Ti₃TaCu₃ in #160 | r2SCAN | density of states N(E) averaged over approximately EF ± 0.2 eV: 0.927 states/eV per atom
RuMn2Al3 in P4/mmm | WC | density of states N(E) averaged over approximately EF ± 0.2 eV: 0.719 states/eV per atom | degree of spin polarisation around EF: -63.50 % | largest local spin magnetic moment μ_spin: 1.977 μ_B | magnetocrystalline anisotropy energy (positive for an easy axis): 0.057 meV per atom | magnetocrystalline anisotropy energy density (positive for an easy axis): 0.708 MJ/m³ | local orbital moment on the most magnetic species: 0.060 μ_B